Simulation summary

TlPrP2S7 (P21/c) by r2SCAN+rVV10 => elastic constant C$_{11}$ 43.6 GPa, elastic constant C$_{12}$ 18.2 GPa, elastic constant C$_{13}$ 17.7 GPa, elastic constant C$_{22}$ 43.7 GPa, elastic constant C$_{23}$ 20.6 GPa, elastic constant C$_{33}$ 68.5 GPa
Rb$_2$P$_2$S$_6$ (Immm) by r2SCAN+rVV10 => elastic constant C$_{44}$ 10.3 GPa, elastic constant C$_{55}$ 5.6 GPa, elastic constant C$_{66}$ 5.1 GPa
RhAu$_2$Zn$_2$ (Cmmm) by r²SCAN (remark: elastically unstable) => elastic constant C$_{11}$ 184 GPa, elastic constant C$_{12}$ 142 GPa, elastic constant C$_{13}$ 130 GPa, elastic constant C$_{22}$ 225 GPa, elastic constant C$_{23}$ 121 GPa, elastic constant C$_{33}$ 148 GPa
Ca$_2$NiPdZn (Imm2) by r²SCAN => elastic constant C$_{11}$ 119 GPa, elastic constant C$_{12}$ 39.0 GPa, elastic constant C$_{13}$ 67.0 GPa, elastic constant C$_{22}$ 96.8 GPa, elastic constant C$_{23}$ 37.0 GPa, elastic constant C$_{33}$ 112 GPa
Y$_2$Pd$_2$Zn$_3$ (C2/m) by r²SCAN => elastic constant C$_{44}$ 61.4 GPa, elastic constant C$_{55}$ 38.9 GPa, elastic constant C$_{66}$ 21.9 GPa, elastic constant C$_{15}$ 1.4 GPa, elastic constant C$_{25}$ -3.7 GPa, elastic constant C$_{35}$ 15.1 GPa
Ti$_4$CoRh$_3$ (P4/mmm) by r²SCAN => elastic constant C$_{11}$ 277 GPa, elastic constant C$_{12}$ 126 GPa, elastic constant C$_{13}$ 170 GPa, elastic constant C$_{33}$ 260 GPa, elastic constant C$_{44}$ 62.5 GPa, elastic constant C$_{66}$ 63.1 GPa
BaCa$_2$MgSi$_2$O$_8$ (P-3) by r²SCAN => elastic constant C$_{11}$ 197 GPa, elastic constant C$_{12}$ 88.5 GPa, elastic constant C$_{13}$ 51.5 GPa, elastic constant C$_{33}$ 253 GPa, elastic constant C$_{44}$ 66.6 GPa, elastic constant C$_{14}$ 1.6 GPa
orthorhombic MoO$_{5}$U (Pcca) by r2SCAN+U => elastic constant C$_{11}$ 316 GPa, elastic constant C$_{12}$ 62.8 GPa, elastic constant C$_{13}$ 130 GPa, elastic constant C$_{22}$ 348 GPa, elastic constant C$_{23}$ 56.2 GPa, elastic constant C$_{33}$ 319 GPa
Rb$_4$Fe$_2$S$_5$ (P-1) by r2SCAN+rVV10 => elastic constant C$_{11}$ 22.9 GPa, elastic constant C$_{12}$ 19.7 GPa, elastic constant C$_{13}$ 12.7 GPa, elastic constant C$_{22}$ 41.0 GPa, elastic constant C$_{23}$ 20.4 GPa, elastic constant C$_{33}$ 37.1 GPa
MgRhIr$_2$ (Imm2) by r²SCAN => elastic constant C$_{11}$ 469 GPa, elastic constant C$_{12}$ 118 GPa, elastic constant C$_{13}$ 164 GPa, elastic constant C$_{22}$ 452 GPa, elastic constant C$_{23}$ 162 GPa, elastic constant C$_{33}$ 441 GPa
C8H18MnN16O6 (P-1) by r2SCAN+rVV10 => elastic constant C$_{24}$ 0.7 GPa, elastic constant C$_{25}$ -2.1 GPa, elastic constant C$_{26}$ 0.6 GPa, elastic constant C$_{34}$ 1.8 GPa, elastic constant C$_{35}$ -8.0 GPa, elastic constant C$_{36}$ 1.2 GPa
Zn$_5$In$_2$S$_8$ (I-4m2) by r²SCAN => elastic constant C$_{11}$ 105 GPa, elastic constant C$_{12}$ 24.4 GPa, elastic constant C$_{13}$ 48.0 GPa, elastic constant C$_{33}$ 83.1 GPa, elastic constant C$_{44}$ 40.1 GPa, elastic constant C$_{66}$ 16.8 GPa
Cs3OAt (P63/mmc) by r2SCAN+rVV10 => elastic constant C$_{11}$ 21.4 GPa, elastic constant C$_{12}$ 7.7 GPa, elastic constant C$_{13}$ 4.2 GPa, elastic constant C$_{33}$ 32.0 GPa, elastic constant C$_{44}$ 5.3 GPa
Ni$_5$Te (P-62m) by r²SCAN => elastic constant C$_{11}$ 280 GPa, elastic constant C$_{12}$ 159 GPa, elastic constant C$_{13}$ 121 GPa, elastic constant C$_{33}$ 272 GPa, elastic constant C$_{44}$ 53.8 GPa
Sr$_2$Ni$_5$Si$_4$ (C2/m) by r²SCAN => elastic constant C$_{44}$ 54.2 GPa, elastic constant C$_{55}$ 31.5 GPa, elastic constant C$_{66}$ 31.0 GPa, elastic constant C$_{15}$ 4.3 GPa, elastic constant C$_{25}$ -7.6 GPa, elastic constant C$_{35}$ 17.8 GPa
Zr$_5$C$_3$N$_2$ (R-3m) by r²SCAN => elastic constant C$_{11}$ 486 GPa, elastic constant C$_{12}$ 121 GPa, elastic constant C$_{13}$ 126 GPa, elastic constant C$_{33}$ 471 GPa, elastic constant C$_{44}$ 184 GPa, elastic constant C$_{14}$ 7.8 GPa
RbOH (Cmc21) by r²SCAN => elastic constant C$_{11}$ 51.0 GPa, elastic constant C$_{12}$ 10.4 GPa, elastic constant C$_{13}$ 20.7 GPa, elastic constant C$_{22}$ 41.3 GPa, elastic constant C$_{23}$ 19.6 GPa, elastic constant C$_{33}$ 42.2 GPa
C$_{14}$H$_{13}$N$_3$OS (P-1) by r2SCAN+rVV10 => elastic constant C$_{24}$ 1.1 GPa, elastic constant C$_{25}$ -3.4 GPa, elastic constant C$_{26}$ -4.6 GPa, elastic constant C$_{34}$ 3.5 GPa, elastic constant C$_{35}$ 1.4 GPa, elastic constant C$_{36}$ -0.4 GPa
lithium dihydrogen arsenate (Pna2$_1$) by r²SCAN => elastic constant C$_{11}$ 43.6 GPa, elastic constant C$_{12}$ 25.9 GPa, elastic constant C$_{13}$ 28.1 GPa, elastic constant C$_{22}$ 59.9 GPa, elastic constant C$_{23}$ 26.0 GPa, elastic constant C$_{33}$ 61.5 GPa
Bi$_2$TeS$_2$ (R-3m) by r2SCAN+rVV10 => elastic constant C$_{11}$ 82.5 GPa, elastic constant C$_{12}$ 29.4 GPa, elastic constant C$_{13}$ 20.3 GPa, elastic constant C$_{33}$ 34.7 GPa, elastic constant C$_{44}$ 18.9 GPa, elastic constant C$_{14}$ -9.8 GPa
Ca$_2$In$_5$Sn (Pbam) by r²SCAN => elastic constant C$_{44}$ 23.9 GPa, elastic constant C$_{55}$ 23.8 GPa, elastic constant C$_{66}$ 17.7 GPa
AgAu$_2$ (Immm) by r²SCAN => elastic constant C$_{44}$ 37.1 GPa, elastic constant C$_{55}$ 14.1 GPa, elastic constant C$_{66}$ 35.0 GPa
CuInSeS (Cc) by r²SCAN => elastic constant C$_{46}$ -0.6 GPa
LaY$_2$Pt$_4$ (Immm) by r²SCAN => elastic constant C$_{11}$ 131 GPa, elastic constant C$_{12}$ 86.2 GPa, elastic constant C$_{13}$ 91.5 GPa, elastic constant C$_{22}$ 163 GPa, elastic constant C$_{23}$ 117 GPa, elastic constant C$_{33}$ 168 GPa